Simulation summary

| Compound | Space group | expt. | Method | Remark | Result |
|---|---|---|---|---|---|
| Lu2Ni2Al | Immm | - | DFT (r2SCAN) | - | bulk elastic modulus 107 GPa |
| AgCr3O8 | C2/m, no. 12 | - | r2SCAN+rVV10 | - | formation energy per atom -1.78 eV/atom |
| CdSiP2 chalcopyrite | - | band gap 2.2 eV (chalcopyrite, 298 K) | evGW0 | - | theoretical band gap 2.19 eV |
| Cd2Ge2SbP3(001) surface | C2, no. 5 | - | r2SCAN+rVV10 | - | surface energy 0.71 J/m2 |
| ScInS3(201) surface | C2/m, no. 12 | - | r2SCAN+rVV10 | perhaps lowered by a distortion | surface energy 0.62 J/m2 |
| Ag2HgSiO4 | I-4, no. 82 | - | hybrid DFT (HSE06) | or more | smallest HSE06-calculated vertical energy difference between the electron band and the next band near the CB edge 3 eV; minimum vertical separation between the two lowest conduction bands near the CBM (HSE06, up to 5 eV) 5.00 eV |
| Mn4Fe2Ga3 | I4/mmm, no. 139 | - | DFT (r2SCAN) | - | V/N 13.6 Å³/atom |
| Cs3TiTe3 | C2/m | - | r2SCAN+rVV10 | - | largest local moment 0.45 μ_B; μ_0M_s 0.00 T; E(lowest non-FM order) − E(FM) -26 meV per magnetic atom |